Calculated properties

At the BEEF-vdW level, K5LiSb2 (R-3m) shows a formation energy from the elements of -0.44 eV per atom.
At the HSE06 level, AlAs4Ga5N2 (Cm) (remark: doubtful: it includes the strain energy of another functional's geometry) shows a formation energy from the elements of -0.31 eV per atom.
At the r2SCAN+SOC level, Ag8In (I4/mmm) (remark: doubtful: it includes the strain energy of another functional's geometry) shows a formation energy from the elements of -0.02 eV per atom.
According to r2SCAN+D3(BJ), an atomically thin sheet of NbS2 (R-3m) (1 layer) has a formation energy from the elements of -1.15 eV per atom.
According to N12, AlFe2Hf2InIrRh (I2_12_12_1) has a formation energy from the elements of -0.65 eV per atom.
According to PBEsol, BrI2La (P2_1/m) has a formation energy from the elements of -1.92 eV per atom.
According to SG4, AlAs2In2N (P3m1) (remark: doubtful: it includes the strain energy of another functional's geometry) has a formation energy from the elements of 0.01 eV per atom.
According to r2SCAN, CuF2O2PbSr (Cmcm) has a formation energy from the elements of -2.23 eV per atom.
According to PET-MAD-S 1.6 (machine-learned potential), CdPb2SeTe2 (Imm2) has a formation energy from the elements of -0.53 eV per atom.
According to PBEsol, Hf2MoGe2 (P4/mbm) has a formation energy from the elements of -0.68 eV per atom.
At the PBEsol level, BiIn2S2Se2 (Imma) shows a formation energy from the elements of -0.41 eV per atom.
According to HSE06, La2IrPd (Fm-3m) (remark: doubtful: it includes the strain energy of another functional's geometry) has a formation energy from the elements of -0.81 eV per atom.
At the PET-MAD-S 1.6 (machine-learned potential) level, CuHf2Pd (P4/mmm) shows a formation energy from the elements of -0.34 eV per atom.
According to MACE-MPA-0 (machine-learned potential), AlGa2Nb4O16Sc (P1) has a formation energy from the elements of -2.72 eV per atom.
According to MS-B86bl, Al2O9SnSr3 (P-3m1) has a formation energy from the elements of -2.36 eV per atom.
At the PET-OMat-S (machine-learned potential) level, Ca2LaY (P4mm) shows a formation energy from the elements of 0.05 eV per atom.
At the PBEsol level, NbRh2Zn (I4/mmm) shows a formation energy from the elements of -0.53 eV per atom.
According to PET-OMat-S (machine-learned potential), LaYCu2 (Fm-3m) has a formation energy from the elements of -0.18 eV per atom.
According to LDA, Y4Co4InGa (P4/m) (remark: doubtful: it includes the strain energy of another functional's geometry) has a formation energy from the elements of -0.32 eV per atom.
According to GAM, Pb8S5Se3 (Cm) (remark: doubtful: it includes the strain energy of another functional's geometry) has a formation energy from the elements of -0.41 eV per atom.
According to SevenNet-l3i5 (machine-learned potential), NbRu3 (P6_3/mmc) has a formation energy from the elements of -0.13 eV per atom.
At the vdW-DF-cx level, Bi4Cd4ScZr3 (I-42m) (remark: doubtful: it includes the strain energy of another functional's geometry) shows a formation energy from the elements of -0.29 eV per atom.
According to r2SCAN, TaIrGe (P-43m) has a formation energy from the elements of -0.40 eV per atom.
According to PET-OMat-S (machine-learned potential), CsTlTaCl6 (P3m1) has a formation energy from the elements of -1.61 eV per atom.